BaU2S5 (P21/c) | HSE06 | theoretical energy gap 1.82 eV
NaAg3F4 (Pmmn, #59) | HSE06 | theoretical energy gap 1.95 eV